## rhombohedral neodymium oxide fluoride, -3% biaxial strain in the (0001) plane
DFT (PBEsol) results
length of lattice vector a: 3.793 Å
lattice parameter c: 20.09 Å
density: 7.134 g/cc
mean nearest-neighbor separation: 2.342 Å
minimum first-shell coordination distance d$_{min}$ of O: 2.287 Å
first-shell O bond distance (max.): 2.360 Å
lab value: unstrained NdOF (phase not stated): density = 6.69 g/cm³; unstrained NdOF (β, rhombohedral, R-3m): a = 3.953, c = 19.702 Å